Calculated properties

BaCuSbH (P4/nmm) by r2SCAN+rVV10 => density ρ 6.12 g/cm3, energy relative to competing phases 50 meV atom⁻¹, cohesive energy of the solid 3.45 eV/atom, N(EF) 0.38 per eV per atom
Au3 Li10 Pd2 (P6/mmm) by r²SCAN => atomic volume 14 A^3/atom
cubic perovskite PbZrO3 by r2SCANh, of the electrons alone, at long wavelengths => refractive index anisotropy (Δn) 0.000, refractive index n 2.409 [experiment: PbZrO3 (Pbam): refractive index = 2.2 (at 589 nm, greatest principal value)]
Al1 C4 N1 Si4 (Cmc21) by r²SCAN => atomic volume 10 A^3/atom
Ag2 Al1 In1 Te4 (I-4), temperature: 600, bands: hse06, carriers: holes, doping: 19 by r2SCAN's bands fitted to HSE06's (with spin-orbit coupling) => Eg used (HSE06+SOC) 1.28 eV
Hf3 Nd1 S6 (C2/m) by r2SCAN+rVV10 => G-modulus 45 GPa, E 111 GPa
Ba4Pb2Mg11F34 (P-1) by r²SCAN => magnetization M 0.0 μB/atom
As4 B1 Cu1 Si2(110) surface (I-4) by r²SCAN (remark: may be polar) => surface energy σ 0.8 J m-2
Ag2 Au1 Ge5 P6 (I-42m), temperature: 900, bands: hse06, carriers: electrons, doping: 19 by strained cells' levels (r2SCAN, without spin-orbit coupling) => conduction-band deformation potential 1.8 eV
Ag2 Al4 Bi1 Hg2 Sb1 Te6 (Pmm2) by HSE06 with spin-orbit coupling => HSE06 spin-splitting energy ΔE at the CBM 3 meV, linear-in-k spin-splitting parameter of the conduction band edge from HSE06 0.61 eV Å, Rashba-like share of the spin pattern at the bottom of the conduction band (HSE06 hybrid functional) 0.00 %, fraction of the CBM spin texture along a single axis (HSE06) 51 %, overall uniaxial spin fraction at the conduction band minimum in HSE06 51 %, ΔE_valley (VBM, HSE06) 0.000 meV
Cd1 Cu2 O4 (P2/c) by HSE => calculated minimum direct band gap 2.09 eV
B2 Li1 Nb1 O6 (R-3) by r2SCANh (remark: without LO-TO splitting) => highest Γ-point phonon frequency 1232 cm^-1
Rb2WOF6 (Cm), (11-1) surface by r2SCAN+U+rVV10 => surface energy σ 0.1 J m-2
N1 Re2 W1 (P3m1) by r²SCAN (remark: with spin-orbit coupling) => energy relative to competing phases 75 meV atom⁻¹
Ge1 Na1 S1 (P-3m1) by r2SCAN+rVV10 => G-modulus 14 GPa, E 38 GPa
CoNiGa2 (Fm-3m) by r2SCAN+rVV10 => atomic volume 12 A^3/atom
BiGeTe3 (Cmc21), (110) surface by r2SCAN+rVV10 => surface energy σ 0.4 J m-2
Ca1 O6 V2 (C2/m), temperature: 300 by r2SCAN+U => phonon thermal conductivity κph in the direction where it is highest, from the Boltzmann equation with r2SCAN+U at 300 K 6.85 W/m-K, average lattice thermal conductivity of the isotopically pure crystal at 300 K (BTE, r2SCAN+U) 4.19 W/m-K, four-phonon scattering fraction for heat-carrying modes at 300 K from the Boltzmann transport equation with r2SCAN+U 11.3 %, thermal-conductivity-weighted median phonon mean free path Λ50 at 300 K (Boltzmann transport, r2SCAN with Hubbard U) 4.0 nm, r2SCAN+U phonon thermal conductivity in the a direction at 300 K from Boltzmann transport theory 2.55 W/m-K, b-axis lattice thermal conductivity κl at T = 300 K from Boltzmann transport theory at the r²SCAN+U level 6.85 W/m-K
TiTa3 (R3m) by r²SCAN => magnetization M 0.0 μB/atom
Cu3 In1 (Pmmn) by r2SCAN+rVV10, from the Fermi surface => average Drude plasma frequency 8.21 eV
Zr4B2C2O (P-3m1) by GGA-PBEsol => G-modulus 166 GPa, E 401 GPa
Cu2 Fe1 Gd1 Ni2 (Cmmm) by phonons alone in PBEsol, with the spins held in order, at 300 K => intrinsic (phonon-limited) resistivity ρ at 300 K 15.87 micro-ohm cm, phonon-limited electron MFP at 300 K 11.3 nm
sulvanite-type Cu3TaTe4 by r²SCAN => density ρ 6.91 g/cm3, energy relative to competing phases -91 meV atom⁻¹, cohesive energy of the solid 3.92 eV/atom
C1 Hf1 P1 Ta1 (Pnnm) by GGA-PBEsol => atomic volume 14 A^3/atom